Simulation summary

optB88-vdW predicts that an ultrathin sheet of CdI2-type platinum diselenide (3 ML) (remark: doubtful) has a DOS near E_F (about ±0.2 eV) of 0.176 states/eV per atom.
PBEsol predicts that the CrB-type vanadium monoboride (001) surface (5.9 Å thick layer) has a DOS near E_F (about ±0.2 eV) of 0.504 states/eV per atom.
PBE+D3(BJ) predicts that the (11-20) surface of Ga2NAs (R3m) (3.6 Å film) has a CBM depth below vacuum of 3.9 eV.
r2SCAN gives a thin film exposing the (110) face of gallium bismuthide (GaBi) (approximately 11 Å thick, with P on the outermost Bi sites) (remark: doubtful) an electron work function of 4.7 eV.
r2SCAN gives Zr₂N (#136) a DOS near E_F (about ±0.4 eV) of 0.464 states/eV per atom.
PBEsol predicts that Zn₃Cd₂MgO₆ (#8) has a polycrystalline longitudinal elastic wave velocity v_l of 5.330 km/s, an aggregate shear-wave velocity V_S of 2.278 km/s and a θ_D^el of 325.1 K.
PBEsol gives the (110) surface of niobium phosphide (NbP) (#109) (3.5 Å thick layer) a surface formation energy of 2.4 J m-2.
PBE predicts that thortveitite-type cadmium pyrovanadate has a theoretical lowest direct bandgap of 2.656 eV.
PBEsol gives the ordered Mg₀.₈Cd₀.₂O (010) surface (#71) (4.4 Å thick layer) a CBM depth below vacuum of 2.9 eV.
PBEsol predicts that Cu_Pb in Ti₂PbBaO₆ (#107) (1 of 4 replaced) has a unit cell dimension a of 5.518 Å, a c-axis lattice parameter of 8.521 Å, an average distance from the dopant site to its 8 nearest neighbors of 2.424 Å and a relative variation of the volume per atom of 2.264 %.
HSE06@PBE gives nitratine (sodium nitrate) a theoretical width of the largest electronic gap close to E_F of 5.194 eV and a theoretical HOMO-LUMO gap of 5.194 eV.
PBE gives tetragonal SZO (remark: doubtful: it includes the strain energy of another functional's geometry) an E_f of -3.3 eV atom⁻¹. In the lab, SrZrO3 (Pnma) shows a formation enthalpy of -422.6 kcal/mol, or -3.665 eV/atom (298 K).
MACE-MPA-0 (machine-learned potential) gives neutral Va_C (site 4 of 5) in ordered Sn₀.₂Si₀.₈C (#156) (30-atom supercell, referenced to the pure elements) an E_form of 2.3 eV.
MACE-MPA-0 (machine-learned potential) predicts that Os₂MgLiO₆ (#155) has a θ_D^el of 398.2 K.
r2SCAN predicts that the (11-20) surface of wurtzite SiGe (P63mc) (9.8 Å film, hydrogen-capped) has a valence band maximum below the vacuum level of 4.7 eV.
PBE predicts that TiZrCaSrO₆ (#82) (remark: doubtful: the cell and its end members may not have kept one structure) has a mixing energy relative to Sr₂ZrTiO₆ and Ca₂ZrTiO₆ in the I4/m structure of 3.038 meV per atom.
PBEsol gives the (110) surface of YScInN3 (I4mm) (9.3 Å film) a surface formation energy of 1.0 J m-2.
LDA predicts that AlInO3 (R3c) has a mean atomic volume of 10 Å³/atom.
RPBE gives a (10-10) film of TiS (about 8 Å thick, with Te for the outermost S) a net magnetic moment μ of 0.3 μB per atom.
PBEsol gives the (110) surface of Cs2PtH6 (Fm-3m) (6.3 Å film) a CBM depth below vacuum of 1.1 eV.
PET-OMat-S (machine-learned potential) gives D019 SnTi₃ a mean atomic volume of 18 Å³/atom.
PBE+D3 gives the (001) surface of low cristobalite (silica) (7.0 Å thick layer) a valence band maximum below the vacuum level of 7.8 eV. When SiO2 (amorphous) is measured, the ionisation energy is 9.4 eV.
PBE predicts that the CuAl2-type In₂Ag (101) surface (11.1 Å thick layer) (remark: doubtful) has a DOS near E_F (about ±0.2 eV) of 0.392 states/eV per atom.
rev-vdW-DF2 gives an ultrathin sheet of VBiC₂ (#156) (1L) (remark: doubtful) an electron work function of 4.6 eV.